At the r²SCAN level, orthorhombic EuPdSn (#62) shows a field gradient Vzz (Eu) of 5.99 ×10²¹ V/m², a field gradient's asymmetry (Eu) of 0.29, a quadrupole coupling size (Eu) of 131 MHz, a highest NQR line (Eu) of 38.6 MHz, a field gradient Vzz (Pd) of 7.83 ×10²¹ V/m² and a field gradient's asymmetry (Pd) of 0.24. At the r²SCAN+rVV10 level, orthorhombic C$_3$H$_{10}$Cd$_2$N$_2$Se$_2$ (#36) shows a field gradient Vzz (Se) of 3.39 ×10²¹ V/m² and a field gradient's asymmetry (Se) of 0.73. According to r²SCAN, orthorhombic Hf$_2$ZrMn (#63) has a field gradient Vzz (Hf) of 4.34 ×10²¹ V/m², a field gradient's asymmetry (Hf) of 0.33, a quadrupole coupling size (Hf) of 353 MHz, a highest NQR line (Hf) of 74.9 MHz, a field gradient Vzz (Zr) of -3.35 ×10²¹ V/m² and a field gradient's asymmetry (Zr) of 0.79. According to r²SCAN+rVV10, monoclinic Tl$_3$InSe$_2$ (#12) has a field gradient Vzz (In) of -7.65 ×10²¹ V/m², a field gradient's asymmetry (In) of 0.66, a quadrupole coupling size (In) of 143 MHz and a highest NQR line (In) of 23.0 MHz. At the r²SCAN level, tetragonal La$_2$Ag$_2$O$_2$TeS (#99) shows a field gradient Vzz (Ag) of 1.78 ×10²¹ V/m², a field gradient's asymmetry (Ag) of 0.54, a field gradient Vzz (O) of -0.53 ×10²¹ V/m², a field gradient's asymmetry (O) of 0.01, a quadrupole coupling size (O) of 0.327 MHz and a highest NQR line (O) of 0.098 MHz. According to r²SCAN, RbTi2(PO4)3 (R-3c) has a field gradient Vzz (Rb) of -7.91 ×10²¹ V/m², a field gradient's asymmetry (Rb) of 0.00, a quadrupole coupling size (Rb) of 25.5 MHz, a highest NQR line (Rb) of 12.8 MHz, a field gradient Vzz (Ti) of -0.78 ×10²¹ V/m² and a field gradient's asymmetry (Ti) of 0.00. At the r²SCAN level, cubic Na$_6$O(PO$_4$)I (#216) shows a field gradient Vzz (Na) of 2.33 ×10²¹ V/m², a field gradient's asymmetry (Na) of 0.22, a quadrupole coupling size (Na) of 5.87 MHz, a highest NQR line (Na) of 2.96 MHz, a field gradient Vzz (P) of 0.00 ×10²¹ V/m² and a field gradient Vzz (I) of 0.00 ×10²¹ V/m². At the r²SCAN level, orthorhombic AgNO$_3$ shows a field gradient Vzz (Ag) of 4.70 ×10²¹ V/m², a field gradient's asymmetry (Ag) of 0.72, a field gradient Vzz (N) of -0.89 ×10²¹ V/m², a field gradient's asymmetry (N) of 0.35, a quadrupole coupling size (N) of 0.438 MHz and a highest NQR line (N) of 0.367 MHz. According to r²SCAN, trigonal Sr$_3$Al$_3$Ge$_2$SbO$_{14}$ (#150) has a field gradient Vzz (Sr) of 5.14 ×10²¹ V/m², a field gradient's asymmetry (Sr) of 0.06, a quadrupole coupling size (Sr) of 37.9 MHz, a highest NQR line (Sr) of 6.32 MHz, a field gradient Vzz (Al) of -2.29 ×10²¹ V/m² and a field gradient's asymmetry (Al) of 0.07. At the r²SCAN+U level, Rb4SrNp3O12 (Im-3m) shows a field gradient Vzz (Rb) of 3.92 ×10²¹ V/m², a field gradient's asymmetry (Rb) of 0.00, a quadrupole coupling size (Rb) of 12.6 MHz, a highest NQR line (Rb) of 6.32 MHz and a field gradient Vzz (Sr) of 0.00 ×10²¹ V/m². At the r²SCAN level, tetragonal ScCo$_4$Zn$_8$ (#139) shows a field gradient Vzz (Sc) of 3.10 ×10²¹ V/m², a field gradient's asymmetry (Sc) of 0.00, a quadrupole coupling size (Sc) of 16.5 MHz, a highest NQR line (Sc) of 3.53 MHz, a field gradient Vzz (Co) of 2.07 ×10²¹ V/m² and a field gradient's asymmetry (Co) of 0.20. According to r²SCAN, tetragonal LaOBr (#129) has a field gradient Vzz (La) of 10.6 ×10²¹ V/m², a field gradient's asymmetry (La) of 0.00, a quadrupole coupling size (La) of 52.7 MHz, a highest NQR line (La) of 11.3 MHz, a field gradient Vzz (O) of 0.173 ×10²¹ V/m² and a field gradient's asymmetry (O) of 0.00.